First-principles data

amorphous InGaZnO4 with 6.9 OH per nm², etch step *In + *OH + HF(g) + NH3(g) → *In-F + H2O(g) + NH3(g) (HF turning OH into H2O, with NH3 as the proton's relay, with its F going to In), 1.16 nm² cell | r2SCAN+rVV10 (remark: one patch of a glass that a learned potential made; other bonds change too; the surface is metastable, as it has a lower form) | new In–F bond length in the product: 1.99 angstrom
In₂O₃(111) (bixbyite, Ia-3, fluorinated surface, 10.1 F/nm²), etch step *InF4 + *O + HF(g) + HF(g) → *InF4-F + *O-H + HF(g) (HF splitting its H-F bond over InF4 and O, with a second HF as the proton's relay), 1.78 nm² cell | r2SCAN+rVV10 (remark: the surface has many forms, and lower ones may exist) | new In–F bond length in the product: 1.98 angstrom | new O–H bond length in the product: 0.97 angstrom